First-principles data

Ruddlesden–Popper NaNdTiO4 (P4/nmm) | HSE06 (remark: doubtful) | computed largest energy gap near the Fermi level 4.062 eV
IrPd2Te6 (P-31m) | PBEsol | wavenumber of the lowest-lying optical phonon at the Brillouin zone centre (negative if imaginary) 81.66 cm^-1
BaNi2Ge (R-3m) | r²SCAN | D(E) averaged from about 0.2 eV below to about 0.2 eV above EF 0.720 states/eV per atom | mean Fermi velocity ⟨vF⟩ 4.109 10⁵ m/s
WCrCo2 (P4/mmm), Ta on the W site, 1 in 8 | HSE06 | energy of substitution -0.61 eV
MnN4H8Cl2 (C2/m), neutral Cl vacancy, 45-atom cell, from the pure elements | r²SCAN | ΔEf 4.50 eV
SrAuSbTe3 (P21/m), (010) surface, 4.4 Å film | r²SCAN | ionisation energy 5.01 eV
AuAg2In (I4/mmm) | PET-OMat-S (machine-learned potential) (remark: without LO-TO splitting) | highest optical phonon frequency at Γ 134 cm^-1
Mg3CdSe4 (P-43m), Zn substituting for Cd, 1 in 8 | r²SCAN | lattice constant a 5.978 Å | mean dopant–neighbour distance over the 4 closest atoms 2.486 Å | change in average atomic volume -0.719 %
Fe2CoNi2 (R-3m) | PET-OMat-S (machine-learned potential) (remark: without LO-TO splitting) | highest optical phonon frequency at Γ 288 cm^-1
ZrSn2S4Se2 (C2/m), sheet, 1 layer | HISS | computed energy band gap 1.73 eV
Bi2Te2O7 (C2/m) | r²SCAN (remark: doubtful) | direction-averaged hole mass mh (harmonic mean) 1.515 m0
CaCu2GeSe4 (I-42m), (100) face, 15.2 Å film | WC (remark: doubtful: it includes the strain energy of another functional's geometry) | surface energy γ 0.63 J/m2
ZrAuAl2 (Cmcm), (100) face, 10.2 Å film | LDA | D(E) averaged from about 0.2 eV below to about 0.2 eV above EF 0.676 states/eV per atom
zinc-blende SnC (F-43m) | r²SCAN | lattice constant a 5.051 Å
LiRuO3 (C2/m) | PBEsol | ΔEf -1.32 eV/atom
Mg2TiPd9 (P4/mmm), neutral Ti antisite on the Pd site (site 1 of 4), 48-atom cell, from the pure elements | r2SCAN+D3(BJ) (remark: doubtful) | ΔEf -0.73 eV